First-principles data

Task: estimate the PBEsol ΔSCF on r2SCAN+rVV10 geometries result for a Cl atom (in Cl5Si2; bonded to Si; one of 5 alike) of the adsorbed product of the step O-H* + Si2Cl6 → O-Si(SiCl3)Cl2* + HCl (SiCl3 = trichlorosilyl) on silanol-terminated SiO2 (α-cristobalite, (101) face) with 4.9 single ≡Si–OH sites per nm² (adsorbed at a surface density of 0.61 × 10¹⁴ per cm²) (remark: not checked against measurements; the product may have lower forms).
Answer: Cl 2p3/2 binding energy minus that of Cl bonded to Si in gaseous Si2Cl6 -0.45 eV

Task: estimate the r2SCAN ΔSCF on r2SCAN+rVV10 geometries result for a Cl atom (bonded to Ta, and to Al of the surface; one of 4 alike) of intact adsorbed TaCl5 on clean NiAl(110) (adsorbed at a surface density of 1.08 × 10¹⁴ per cm²) (remark: not checked against measurements).
Answer: Cl 2p3/2 BE shift (adsorbate-free surface's work function added, ref. Ta-bound Cl in TaCl5 gas, 2.32 Å from its non-H neighbor) -1.79 eV, initial-state part of the Cl 2p3/2 shift (relative to Cl bonded to Ta in gaseous TaCl5, 2.32 Å from its heavy neighbour, after adding the adsorbate-free surface's work function) 0.48 eV and final-state (screening) part of the Cl 2p3/2 shift (relative to Cl bonded to Ta in gaseous TaCl5, 2.32 Å from its heavy neighbour, after adding the adsorbate-free surface's work function) -2.27 eV

Q: What does PBEsol ΔSCF on r2SCAN+rVV10 geometries give for a Cl atom (bonded to Mo, and to Hf of the surface; Cl-Mo 2.46 Å, Cl-surface Hf 2.72 Å) of intact adsorbed MoOCl4 on hydroxylated monoclinic HfO2(-111), with 2.3 terminal OH and 2.3 bridging OH per nm² (coverage 0.76 per nm²) (remark: not checked against measurements; partly dissociated, with a bond stretched by over 18%; a bond of the surface opens)?
A: The Cl 2p3/2 binding energy minus that of Cl bonded to Mo in gaseous MoOCl4 is -1.99 eV.

Task: estimate the PBEsol ΔSCF on r2SCAN+rVV10 geometries result for a Cl atom (bonded to Si, and to Zr of the surface) of intact adsorbed SiMe3Cl on hydroxylated monoclinic ZrO2(-111), with 4.5 bridging OH per nm² (coverage 0.75 per nm²) (remark: not checked against measurements; at best metastable, as a reacted form is lower).
Answer: chemical shift ΔE_b of the Cl 2p3/2 photoelectron line against Si-bonded Cl in trimethylsilyl chloride vapour -0.59 eV

Task: estimate the PBEsol ΔSCF on r2SCAN+rVV10 geometries result for a Cl atom (no bond to the surface; accepting 4 H bonds from O) of reacted SiMe2Cl2 (split into C2H6ClSi (on O) and Cl (with no bond to the surface)) on am-Al2O3 with a surface OH concentration of 7.2 per nm² (adsorbed at a surface density of 0.90 × 10¹⁴ per cm²) (remark: not checked against measurements; one small patch, and a learned potential made the glass; the surface is metastable, as it has a lower form; other products may be lower).
Answer: core-level Cl 2p3/2 binding-energy shift (relative to Cl bonded to Si in gaseous SiMe2Cl2) -2.72 eV

Q: What does r2SCAN ΔSCF on r2SCAN+rVV10 geometries give for a Cl atom (in BCl2; bonded to B) of reacted BCl3 (split into BCl2 (on O and Ru) and Cl (on Ru)) on Ru(0001)-p(2×2)-O (θ = 1/4, hcp sites) (adsorbed at a surface density of 0.99 × 10¹⁴ per cm²) (remark: not checked against measurements; other products may be lower)?
A: The BE(Cl 2p3/2) + Φ(adsorbate-free surface) − BE(Cl 2p3/2, Cl bonded to B in BCl3 gas) is -2.05 eV, the initial-state contribution to the chlorine 2p3/2 chemical shift from chlorine bonded to boron in BCl3 vapour, corrected by adding the adsorbate-free substrate's work function is -0.34 eV and the final-state contribution to the Cl 2p3/2 core-level shift relative to Cl bonded to B in gas-phase BCl3, with the work function of the adsorbate-free surface added is -1.71 eV.

Task: estimate the PBEsol ΔSCF on r2SCAN+rVV10 geometries result for a Cl atom (in BCl2; bonded to B) of reacted BCl3 (split into BCl2 (on Ir) and Cl (on Ir)) on bare Ir(111) (coverage 0.98 per nm²) (remark: not checked against measurements; other products may be lower).
Answer: BE(Cl 2p3/2) + Φ(adsorbate-free surface) − BE(Cl 2p3/2, Cl bonded to B in BCl3 gas) -2.05 eV

Task: estimate the PBEsol ΔSCF on r2SCAN+rVV10 geometries result for a Cl atom (in Cl3Ti; bonded to Ti, and to Rh of the surface; one of 2 alike) of the adsorbed product of the step TiCl4 → TiCl3* + Cl* on bare Rh(111) slab (adsorbed at a surface density of 1.01 × 10¹⁴ per cm²) (remark: not checked against measurements; the product may have lower forms).
Answer: BE(Cl 2p3/2) + Φ(adsorbate-free surface) − BE(Cl 2p3/2, Cl bonded to Ti in TiCl4 gas) -2.14 eV